According to hybrid DFT (HSE06), a Si-centred dangling bond with O₂Si back-bonds near the interface of SiO2 on Si(001), model #2 (0.9 Å into the amorphous SiO2 from interface 1, total charge 0, reaction: Si-H + H2S → Si-SH + H2) (remark: one path at one site in one model; not checked against measurements) has an energy of the initial state relative to the neutral passivated site alone and H2S in the gas of 0.24 eV, an energy of the transition state relative to the neutral passivated site alone and H2S in the gas of 1.98 eV and an energy of the final state relative to the neutral passivated site alone and H2S in the gas of 0.62 eV.

According to RPBE, a near-interface Si dangling bond with three O back-bonds at SiO2/Si-strained Si0.75Ge0.25(001) (3.6 Å into the amorphous SiO2 from interface 2, total charge 0, reaction: Si-H + H2S → Si-SH + H2) (remark: one path at one site in one model; not checked against measurements) has an energy of the initial state relative to the neutral passivated site alone and H2S in the gas of 0.72 eV and an energy of the transition state relative to the neutral passivated site alone and H2S in the gas of 2.27 eV.